- GeSiO₄ [Cmmm], at p = 6 GPa: PBE V/N 8.7 Å³/atom
- Pb2SSe [C2/c]: LDA energy relative to the C2/m ordering 0.020 meV per atom
- iron nickel oxide (Fe₅NiO₈) [F4̄3m]: WC density of states N(E) averaged over approximately EF ± 0.4 eV 0.703 states/eV per atom, spin polarization P close to the Fermi level -14.15 %, largest single-site spin moment (m_max) 3.388 μB
- tetragonal Ta₂Bi₂SrO₉, at p = 2 GPa: r2SCAN me* 0.44 m_e
- Ga2Al3P5 [I-4m2], at 4.5 GPa: BLYP+D3(BJ) calculated minimum vertical band gap 1.748 eV
- Ga₄TeSeS₂, nanosheet: PBEsol calculated VBM–CBM gap 1.44 eV
- cobalt germanide (Co₂Ge) [Pnma], (010) biaxial strain, ε = -1%: PBEsol V/N 11.0 Å³/atom
- CSi2 [P-3m1], +0.75% uniaxial strain along [11-20]: GFN1-xTB (tight binding) (remark: doubtful: it relaxed to a cell whose proportions differ from the given one's by over 8%) calculated VBM–CBM gap 0.00 eV